{"formula": "triclinic Hg2RhF8", "sg": "#2", "xc": "r2SCAN meta-GGA", "Hg-site Vzz [×10²¹ V/m²]": 16.6, "(Vxx − Vyy)/Vzz at the Hg site": 0.49, "absolute value of the nuclear quadrupole coupling constant of mercury [MHz]": 156, "maximum mercury nuclear quadrupole resonance (NQR) frequency [MHz]": 80.9}
{"formula": "orthorhombic Fe14RuIr", "sg": "#65", "xc": "r2SCAN meta-GGA", "absolute value of the nuclear quadrupole coupling constant of iridium [MHz]": 45.2, "maximum iridium nuclear quadrupole resonance (NQR) frequency [MHz]": 24.7}
{"formula": "Ca4NiO6", "sg": "R-3c", "case": "O vacancy", "xc": "r2SCAN with HSE06 band edges", "(+1/0) defect level above the top of the valence band [eV]": 1.80, "donor ionization energy (+1/0) [eV]": 1.24}
{"formula": "tetragonal Ca2AuZn4Ge3", "sg": "#115", "case": "197Au Mössbauer resonance", "xc": "r2SCAN meta-GGA", "Au quadrupole splitting [mm/s]": -1.61, "Au-site Vzz [×10²¹ V/m²]": -15.2, "(Vxx − Vyy)/Vzz at the Au site": 0.00}